Calculated properties

- amorphous InGaZnO$_{4}$ cooled from the melt at 270 K/ps, O atom (neighbours Zn at 1.96 Å (which has 4 O), Zn at 2.04 Å (4 O), In at 2.14 Å (5 O), In at 2.31 Å (4 O); 5.13 Å from the defect) at an O vacancy holding one H (charge 0; as H on metal; the missing O was bonded to 2 In and 1 Ga; nearest metals Ga at 1.7 Å, In at 2.3 Å, In at 3.3 Å, Ga at 3.5 Å and Zn at 3.7 Å): HSE06 on r2SCAN geometries (remark: not checked against measurements; a learned potential made the glass; this form is never the stable one in HSE06) isotropic ¹⁷O hyperfine coupling -85.0 MHz, principal ¹⁷O hyperfine value (smallest in size) -72.0 MHz, principal ¹⁷O hyperfine value (middle in size) -72.0 MHz, principal ¹⁷O hyperfine value (largest in size) -111 MHz